Simulation summary

CO adsorbed on AlN(10-10), with one OH on each top Al and one H on each top N (coverage 1.08 per nm², intact) was studied in rev-vdW-DF2//r2SCAN+rVV10 (remark: not checked against measurements; the surface is metastable, as it has a lower form), where its Ead (negative values indicate attraction to the surface) equals -0.16 eV. The reaction O-H* + Si2Cl6 → O-Si(SiCl3)Cl2* + HCl (first ligand exchange; SiCl3 = trichlorosilyl) on GaN(0001), with OH on three in four of the top Ga atoms and H2O on the rest (1.05 nm² slab cell) was studied in ωB97M-V//r2SCAN+rVV10 (remark: not checked against measurements; the polar slab has an unscreened field), where its reaction energy ΔE, separated reactants → separated products equals -0.75 eV. a bilayer of MoSiGeN4 (N-Ge-N-Mo-N-Si-N from the bottom) on MoSi2N4 in AbBcBbA CbBaBbC stacking (registry given bottom first, anions in caps, strained to a shared lattice constant a) was studied in HSE06 on r2SCAN+rVV10 geometries (remark: not checked against measurements), where its zone-center VBM energy with the top-side vacuum level set to zero equals -5.206 eV, its layer-projected weight of the valence band maximum (VBM) on layer 1 from the bottom equals 99 %, its layer-projected weight of the valence band maximum (VBM) on layer 2 from the bottom equals 1 %, its energy of the conduction band bottom at K with the top-side vacuum level set to zero equals -3.625 eV, its contribution of layer 1 from the bottom to the conduction band minimum equals 0.00 % and its contribution of layer 2 from the bottom to the conduction band minimum equals 100 %. Within r2SCAN, Si_In–V_P in InP (indium phosphide) (charge +1, Cs symmetry, local vibrational mode: the 4th highest of 5, in a phonon gap) (remark: its lab check passed, but had no case like this) is found to have a ²⁸Si→³⁰Si isotope shift of the harmonic frequency for the defect's Si atom of -1.5 cm-1. Within r2SCAN with half a core hole, an O atom (neighbours Ga at 1.84 Å (which has 4 O), Ga at 1.87 Å (4 O), In at 2.17 Å (5 O); 2.86 Å from the defect) at an O vacancy (charge +2; the missing O was bonded to 2 Ga and 1 Zn; nearest metals Zn at 2.2 Å, In at 2.5 Å, Ga at 2.7 Å, Ga at 3.0 Å and Zn at 3.2 Å) in non-crystalline In–Ga–Zn oxide with [In]:[Ga]:[Zn] = 2:3:1 (1 eV smearing, energy calibration from the experimental ZnO peak position) (remark: not checked against measurements; a learned potential made the glass) is found to have an oxygen K-edge photoabsorption cross section at peak 1 of 2 of 1.43 Mb and an O K-edge absorption cross section at the 2nd of 2 peaks of 0.51 Mb. Within r2SCAN, an O atom (bonded to 3 Ga and 1 Zn at 1.87 to 2.23 Å) in a-GaZnO (Ga:Zn = 5:1) (defect-free, melt-quenched sample 7) (remark: such values missed their lab check; a learned potential made the glass) is found to have an electric quadrupole coupling constant C_Q of the O-17 nucleus of 3.32 MHz and an asymmetry parameter of the nuclear quadrupole interaction of 0.50. The etch step *Hf + *OH + HCl(g) → *Hf-Cl + H2O(g) (HCl turning OH into H2O) on amorphous HfO2 with an OH coverage of 6.7 nm⁻² (lateral cell area of 1.19 nm²) was studied in r2SCAN+rVV10 (remark: one patch of a glass that a learned potential made; the saddle covers only a later part of the step), where its hafnium-chlorine distance in the transition-state geometry, for the bond that forms equals 3.44 Å, its oxygen-hydrogen distance in the transition-state geometry, for the bond that forms equals 1.09 Å, its interatomic Cl-H distance in the activated complex (bond cleaved by the reaction) equals 1.72 Å, its O-Hf distance at the transition state, a bond that the reaction breaks, shorter of two equals 2.34 Å, its O–Hf distance at the saddle point, longer of two bonds broken by the reaction equals 2.36 Å and its lower bound on the magnitude of the transition-state imaginary frequency equals 44 cm-1. Within B3LYP-D4/C-PCM, the first transition state in the aqueous cleavage of the Si-O bond of SiF-O at a corner of the prism Si6O9, on the edge between its two triangles, whose other corners bear H (a cluster model of SiO2) by F⁻ (3 further explicit waters, etchant at 1 mol/L, associative path; at this point: Si-F forms) is found to have a Si–O(leaving group) distance of 1.620 Å, an absolute value of the imaginary frequency of 64 cm-1, an incipient Si–F bond length of 2.620 Å and an angle between the forming bond and the leaving-group bond of 78 deg. Within r2SCAN-D4//ωB97X-D3(BJ), the reactant complex of the gas-phase protolysis Al(CH3)2(OH) + H2O → Al(CH3)(OH)2 + CH4 (singlet) (remark: not checked against measurements) is found to have a H − H(separated reactants) at 298 K of -75.8 kJ mol⁻¹. An O atom (bonded to H and O, and to Zr of the surface; donating an H bond to O) of intact adsorbed H2O2 on clean m-ZrO2(-111) (θ = 0.75 nm⁻²) was studied in HSE06 ΔSCF on r2SCAN+rVV10 geometries (remark: not checked against measurements; at best metastable, as a reacted form is lower; less sure, as electrons probably drifted into a level that the hole pulls down), where its BE(O 1s) − BE(O 1s of O bonded to H and O in gaseous H2O2) equals -2.33 eV. Cu_Ge in rutile germanium dioxide (charge +1, spin 2, about C2v symmetry, nucleus: O with 3 Ge at 1.87 to 1.90 Å, 4.34 Å from the atom with the most spin, mean of 2 alike) was studied in PBEsol on HSE06 geometries (remark: not a gapped ground state in this method), where its ¹⁷O A_iso equals -2.70 MHz, its anisotropic ¹⁷O hyperfine coupling constant b (A∥ = a + 2b) equals -0.67 MHz, its ¹⁷O nuclear quadrupole coupling e²Qq/h equals 7.66 MHz and its Voronoi spin population of the atom equals 0.029 electrons. Within r2SCAN molecular dynamics, one impact of a neutral 50 eV Ar atom on β-Si3N4(0001) with 6.0 NH2 and 6.0 NH per nm², after adding 2.7 HCl per nm² (incident along the normal, on a line that passes 1.67 Å from Cl 1.9 Å above the top and 1.51 Å from H 0.5 Å above the top, slab at 0 K) (remark: one trajectory, not a mean) is found to have a highest single-atom nitrogen recoil energy in the target of 5.54 eV, a highest single-atom hydrogen recoil energy in the target of 2.90 eV and a highest single-atom chlorine recoil energy in the target of 4.90 eV.